{"compound": "an isolated pair of neutral Mg and Tc atoms", "system": "lowest electronic state found, classical scattering by the repulsive part of the potential, Mg striking Tc at rest, by laboratory energy", "method": "scalar-relativistic r2SCAN", "remark": "not checked against measurements", "nuclear stopping cross section per target atom at a projectile energy of 125 eV [eV Å²]": 144, "nuclear stopping cross section per target atom at a projectile energy of 374 eV [eV Å²]": 249, "nuclear stopping cross section per target atom at a projectile energy of 1248 eV [eV Å²]": 403, "nuclear stopping cross section per target atom at a projectile energy of 3745 eV [eV Å²]": 573}
{"compound": "H2S* on bixbyite In2O3(111) fluorinated to 10.1 F per nm²", "system": "coverage 0.56 per nm², intact", "method": "r2SCAN+rVV10", "remark": "not checked against measurements; one of several forms of this termination; a bond of the surface opens", "adsorption energy E_ads (negative = exothermic) [eV]": -1.16}
{"compound": "a free-standing (112) film of 6 cation layers cut from tetragonal (P42/nmc) ZrO2", "system": "indexed on a 3.6 × 3.6 × 5.2 Å cell, bare, held to its symmetry", "method": "HSE06 on r2SCAN+rVV10 geometries", "remark": "not checked against measurements; keeps its phase only while its symmetry is held", "γ_surf (mean of both faces) [J/m^2]": 1.6, "relative energy ΔE referenced to monoclinic P21/c bulk [meV per cation]": 704.9, "abs(E_vac(top face) − E_vac(bottom face)) [eV]": 0.00}
{"compound": "gaseous POI2", "system": "name: diiodooxophosphorus", "method": "ωB97M-V without VV10//ωB97X-D3(BJ)", "remark": "not checked against measurements", "static isotropic electronic polarizability α_iso [Å3]": 15.5}
{"compound": "the gas-phase reaction Rh(hfac)(CO)2 → Rh(CO)2 + hfac", "system": "hfac: hexafluoroacetylacetonate", "method": "a collision-limit estimate on ωB97M(2)//PBE0-D3(BJ) with Lindemann falloff", "remark": "not checked against measurements", "log₁₀ k_ub (s⁻¹), upper bound at T = 300 °C and p(N2) = 100 Pa": -19.4}
{"compound": "Si (silicon)", "system": "antimony–vacancy pair (E center), charge -2, spin 1/2, about D3d symmetry, nucleus: Si with 4 Si at 2.36 to 2.38 Å, 3.95 Å from the atom with the most spin, mean of 6 alike", "method": "DD-PBE0 on HSE06 geometries", "remark": "probably depends on the cell's size; sensitive to the k-mesh", "local spin population from Voronoi analysis [electrons]": 0.010}
{"compound": "TiSi2 (titanium disilicide)", "space_group": "Cmcm, #63", "system": "0.2 at.% excess Si", "method": "PBEsol + dilute-defect thermodynamics", "remark": "the same calculation in r2SCAN missed its lab check on diffusion in compounds", "Q_eff for Si vacancy-mediated diffusion, ∥ b, 300 °C (E_f + E_m) [eV]": 3.27, "Q_eff for Si interstitial-mediated diffusion, ∥ b, 300 °C (E_f + E_m) [eV]": 5.27}
{"compound": "CuAl2 (copper dialuminide)", "space_group": "I4/mcm, #140", "system": "freestanding 0.5 nm thick membrane with (100) surface orientation, made, 5 atomic layers, both faces Al-terminated and cut 1.09 Å above the next Al layer, 300 K, current along [010]", "method": "RPBE on rescaled r2SCAN geometries", "remark": "not checked against measurements", "G_ball/W (ΔE_F = -0.2 eV) [G₀/nm]": 8.87, "G_ball/W (ΔE_F = -0.1 eV) [G₀/nm]": 8.62, "G_ball/W (ΔE_F = +0.1 eV) [G₀/nm]": 7.80, "G_ball/W (ΔE_F = +0.2 eV) [G₀/nm]": 7.63}
{"compound": "RuF4···SiH3F product complex formed by gas-phase abstraction from RuF5 by SiH3", "system": "quintet", "method": "ωB97X-D3(BJ)", "Ru-F internuclear distance for the bond broken in going from reactants to products [angstrom]": 2.36, "Mayer bond order of the Ru–F bond broken in the reaction": 0.17, "d(Si–F) for the bond formed by the reaction [angstrom]": 1.65, "Mayer bond order (MBO) of the Si–F bond created during the reaction": 0.84}
{"compound": "vacancy-compensated Ca-doped ZrO2 (monoclinic, P21/c) with 3.12% Ca on cation sites and 1.56% vacancies on O sites", "system": "clamped to the polar phase's (001) plane at +3% biaxial strain, in its own lowest orientation, one quasi-random Zr31CaO63 cell", "method": "PBEsol", "remark": "not checked against measurements", "shortest cell edge in the pseudocubic setting [angstrom]": 5.116, "intermediate pseudo-cubic cell parameter [angstrom]": 5.206, "longest cell edge in the pseudocubic setting [angstrom]": 5.417}
{"compound": "a-In–Ga–Zn–O with cation ratio In:Ga:Zn = 1:2:1", "system": "O atom (neighbours Ga at 1.86 Å (which has 4 O), Ga at 1.91 Å (4 O), In at 2.14 Å (5 O)), defect-free, quenched sample 4, 1 eV broadening, energy scale calibrated to ZnO's measured peak", "method": "r2SCAN with a full core hole", "remark": "not checked against measurements; a learned potential made the glass", "peak absorption cross section at the oxygen K edge (1st peak out of 4) [Mb]": 1.17, "oxygen K-edge photoabsorption cross section at peak 2 of 4 [Mb]": 0.94, "σ_peak (O K-edge XAS, peak 3 of 4) [Mb]": 0.81, "O K-edge XAS peak cross-section (peak 4 of 4) [Mb]": 0.43}
{"compound": "short-circuited thin-film capacitor of (001)-oriented P4mm BaTiO3 contacted by the RuO2 planes of two SrRuO3(001) electrodes", "system": "17 cation planes thick, ending in BaO, cubic perovskite SrRuO3 strained to fit the film, abrupt single-domain model, with Sr in place of all the outermost cations at its top interface, polarized away from the top interface, at the interface that the polarization points away from", "method": "r2SCAN+rVV10", "remark": "not checked against measurements", "areal number density of film Sr to electrode Ru contacts [per nm²]": 25.4, "shortest Sr(film)–Ru(electrode) distance [angstrom]": 3.44, "average contact length d_avg from strontium in the film to ruthenium in the electrode [angstrom]": 3.44, "areal number density of strontium–strontium contacts between film and electrode [per nm²]": 6.4, "minimum Sr–Sr contact distance across the film/electrode interface [angstrom]": 3.93, "d_avg for Sr_film–Sr_electrode contacts [angstrom]": 3.93}
{"compound": "reactant complex of the gas-phase reaction HfCpCl3 + Si(OH)2(OSiH3)2 → Hf(OSi(OH)(OSiH3)2)CpCl2 + HCl", "system": "singlet; second reactant: a molecular model of a geminal silanol; surface modeled: silica", "method": "ωB97M-V//ωB97X-D3(BJ)", "remark": "not checked against measurements", "ΔH_298 with respect to the isolated reactants [kJ/mol]": -68.3}
{"compound": "a-InGaZnO4 at a low density of 4.75 g/cm³", "system": "Zn atom (bonded to 4 O at 1.99 to 2.13 Å), defect-free, quenched sample 7", "method": "r2SCAN with semicore states", "remark": "such values missed their lab check; a learned potential made the glass; the sign means little, as η is near 1", "C_Q (e²qQ/h) of ⁶⁷Zn [MHz]": -15.9}
{"compound": "BH3 adsorbate on a fluorinated α-Al2O3(0001) slab, 15.3 bridging F atoms/nm²", "system": "coverage 0.73 per nm², intact", "method": "HSE06-D3//r2SCAN+rVV10", "remark": "not checked against measurements", "adsorption energy E_ads, with ½ E(B2H6) as the adsorbate reference [eV]": 0.88}
{"compound": "gas-phase dissociative ionization e⁻ + IrCp(C2Me2)(CO) → IrCp(CO)⁺ + MeC≡CMe + 2 e⁻", "system": "C2Me2: 2-butyne", "method": "PBE0-D3(BJ)//ωB97X-D3(BJ)", "remark": "not checked against measurements", "thermochemical threshold E_th(0 K) [eV]": 9.56}
{"compound": "the second transition state in the aqueous cleavage of the Ge-O bond of Ge(OH)3-OSiH3 (a cluster model of SiGe's oxide) by HF with H3O⁺", "system": "3 further explicit waters, etchant at 1 mol/L, its parts already together, associative path; at this point: H transfer", "method": "ωB97M-V/SMD//B3LYP-D4", "WBI of the Ge–O bond to the leaving group": 0.47, "intrinsic atomic orbital (IAO) charge on the Ge center [e]": 1.77, "IAO partial charge of the leaving oxygen atom [e]": -0.90}
{"compound": "2-atom silver cluster on the (0001) surface of titanium", "system": "lowest form found, unreacted with the surface", "method": "RPBE", "remark": "the same calculation in r2SCAN+rVV10 missed its lab check; the slab's magnetism may be an artefact", "E_b/n relative to isolated adatoms (positive = attractive) [eV]": 0.05, "energy to remove one atom from the cluster as an isolated adatom [eV]": 0.10, "formation energy per atom relative to the bulk metal [eV]": -0.44, "average binding energy per atom of the supported cluster, free-atom reference (positive = bound) [eV]": 2.46}
{"compound": "amorphous Si-O-C network in which 9% of the atoms are C and none are H (model stoichiometry Si42C10O64)", "system": "one CO2 molecule, at one cell's bottleneck, in a ring of 6 Si, 2 C and 4 O atoms, centred 1.61 Å from the nearest atom of the undisturbed glass, closest contact O to O 2.32 Å, at the transition state", "method": "r2SCAN+rVV10", "remark": "the glass is a bond-switching model; for the intact gas, which may also react with the glass", "QTAIM charge of the molecule [e]": -0.07, "maximum intramolecular bond distance [angstrom]": 1.171, "Δr_max of the host atoms [angstrom]": 0.77, "distortion energy of the glass matrix [eV]": 1.17}
{"compound": "β-silicon nitride", "system": "hafnium substitutional on silicon, charge -1, spin 1/2, about Cs symmetry, nucleus: Si with 4 N at 1.65 to 1.75 Å, 3.06 Å from the atom with the most spin, mean of 2 alike", "method": "HSE06", "remark": "the isotropic part lacks core polarization", "²⁹Si A-tensor principal component of least magnitude [MHz]": -60.6, "median-magnitude eigenvalue of A(²⁹Si) [MHz]": -60.8, "largest-magnitude principal value of the ²⁹Si hyperfine tensor [MHz]": -70.0}
{"compound": "4H-SiC", "space_group": "P63mc", "system": "Cr on Si's site, in its lowest form at each charge", "method": "HSE06", "remark": "not checked against measurements", "formation energy change ΔE_form of the defect in charge state 0 for a -1.5% hydrostatic change in cell volume [meV]": 64, "formation energy change ΔE_form of the defect in charge state 0 for a +1.5% hydrostatic change in cell volume [meV]": -63, "formation enthalpy change of the defect in charge state 0 with -2% equibiaxial strain in the (001) plane [meV]": 161, "formation enthalpy change of the defect in charge state 0 with +2% equibiaxial strain in the (001) plane [meV]": -186, "formation enthalpy change of the defect in charge state 0 with uniaxial loading along [100] to -1% strain, preferred orientation [meV]": 32, "formation enthalpy change of the defect in charge state 0 with uniaxial loading along [100] to +1% strain, preferred orientation [meV]": -37}
{"compound": "gaseous CoCp(CO)(N2)⁺", "system": "doublet, cation of: carbonyl(cyclopentadienyl)(dinitrogen)cobalt", "method": "ωB97X-D3(BJ)", "minimum Co–C distance between central atom and ligand [angstrom]": 1.867, "largest Co–C separation between centre and ligand [angstrom]": 2.145, "Co–N distance (center to ligand) [angstrom]": 1.936, "C–Co–Cp bond angle [degrees]": 126, "∠C–Co–N [degrees]": 100, "∠Cp–Co–N [degrees]": 129}
{"compound": "hydrogen loss from adsorbed HCO (HCO* → CO* + H*) on the Ni/Si-terminated NiSi(010) slab with bulk axes b < a < c", "method": "harmonic transition-state theory on optB88-vdW//rev-vdW-DF2", "remark": "the same calculation in rev-vdW-DF2 missed its lab check on barriers", "decadic logarithm of the forward rate coefficient in s⁻¹ at 200 °C": 1.4, "decadic logarithm of the forward rate coefficient in s⁻¹ at 300 °C": 3.5, "decadic logarithm of the forward rate coefficient in s⁻¹ at 400 °C": 5.0, "log10 of the reverse rate constant in s⁻¹ at 300 °C, per site at unit coverages": 4.1}
{"compound": "two-atom system of uncharged Mg and Ti in free space", "system": "lowest electronic state found, relative to the separate atoms", "method": "scalar-relativistic ωB97M-V", "remark": "not checked against measurements", "interaction energy at a separation of 1 Å [eV]": 68.70, "interaction energy at a separation of 1.1 Å [eV]": 45.42, "interaction energy at a separation of 1.2 Å [eV]": 30.36, "interaction energy at a separation of 1.3 Å [eV]": 20.80, "interaction energy at a separation of 1.4 Å [eV]": 14.74, "interaction energy at a separation of 1.5 Å [eV]": 10.61}
{"compound": "delafossite CoPdO2", "space_group": "R-3m", "system": "r2SCAN structure", "method": "r2SCAN with spin–orbit coupling", "v_F (Fermi-surface average) [×10⁵ m/s]": 6.75}
{"compound": "Cu (copper)", "space_group": "Fm-3m, #225", "system": "Mn_Cu-H_i pair, 108-site supercell, 1.93 Å apart, sharing 4 host neighbours, H beside 5 Cu", "method": "r²SCAN", "relaxation volume difference ΔΩ_rel (pair minus sum of isolated defects) [Å3]": -0.1, "largest displacement among the host lattice atoms [angstrom]": 0.07, "q_Bader(Mn) [e]": 0.74, "shortest manganese-copper distance [angstrom]": 2.53, "displacement of Mn from the ideal lattice site [angstrom]": 0.06, "q_Bader(H) [e]": -0.32}
{"compound": "amorphous SiO2 with 4.1 OH per nm²", "system": "Al atom (in C4H10AlO; bonded to O and C, and to O of the surface) of reacted AlMe2(OiPr) (split into C4H10AlO (on O) and CH3 (on Si)), coverage 0.69 per nm²", "method": "PBEsol ΔSCF on r2SCAN+rVV10 geometries", "remark": "not checked against measurements; one small patch, and a learned potential made the glass; the surface is metastable, as it has a lower form; other products may be lower", "Al 2p3/2 XPS chemical shift with respect to Al bound to O and 2 C in gas-phase dimethylaluminium isopropoxide [eV]": 0.75}
{"compound": "metal–ferroelectric–metal stack (P4mm BaTiO3 (001) film, RhAl (001) electrodes with Rh termination, short-circuited)", "system": "17 cation planes thick, ending in BaO, CsCl-type RhAl strained to fit the film, abrupt single-domain model", "method": "RPBE on r2SCAN+rVV10 geometries", "remark": "the same calculation in r2SCAN+rVV10 missed its lab check; the electrode is strained by up to 5.7%; includes any change in the interface's bonding", "change in the interfacial barrier E_C − E_F on ferroelectric switching (P away from minus toward the electrode) [eV]": -0.06}
{"compound": "the gas-phase reaction Hf2F8 → 2 HfF4", "method": "RPBE//PBE0-D3(BJ)", "remark": "not checked against measurements", "dissociation enthalpy (T = 298 K) [kJ/mol]": 35.3}
{"compound": "amorphous In-Ga-Zn oxide (In:Ga:Zn = 1:3:2)", "system": "O atom (neighbours Ga at 1.83 Å (which has 3 O), Zn at 1.89 Å (4 O), Zn at 2.08 Å (4 O); 2.8 Å from the defect) at an O vacancy holding two H (charge 0; as two H on metals; the missing O was bonded to 2 Ga and 1 Zn; nearest metals Ga at 1.7 Å, Zn at 2.0 Å, Ga at 2.0 Å, Ga at 3.1 Å and In at 3.4 Å)", "method": "LAK on r2SCAN geometries", "remark": "such values missed their lab check; a learned potential made the glass", "¹⁷O quadrupolar coupling constant C_Q [MHz]": 3.32, "asymmetry parameter η of the electric field gradient tensor": 0.43}
{"compound": "substitutional hydrogen on an oxygen site, H_O, in amorphous indium gallium zinc oxide (In:Ga:Zn = 4:2:3)", "system": "mean over 3 sites with 1 In + 1 Ga + 2 Zn around the site, Fermi level at the conduction band minimum, against ½O2 and ½H2", "method": "HSE06", "remark": "a learned potential made the glass; not checked against measurements; some of its traps are shallow in r2SCAN, and may ionise in a larger cell", "formation energy at charge -1 [eV]": 4.89}
{"compound": "gas-phase reaction ReCp(CO)2(NMe3) → ReCp(CO)2 + NMe3", "method": "CCSD(T)//PBE0-D3(BJ)", "remark": "not checked against measurements", "bond-breaking enthalpy at 298 K [kJ/mol]": 186.4}